Calculated properties

## Cs₂O₃Se (No. 150)
DFT-PBEsol results
lowest optical-branch frequency at the BZ center (negative for an imaginary mode): -27.81 cm⁻¹
mean electronic dielectric constant ε∞: 2.878
orientationally averaged refractive index in the long-wavelength limit: 1.696
double refraction (ne − no): -0.058

## Al₆CuLa₆Si₄Zn (No. 189)
PET-MAD-S 1.6 (machine-learned potential) results
lowest optical-branch frequency at the BZ center (negative for an imaginary mode): 65.67 cm⁻¹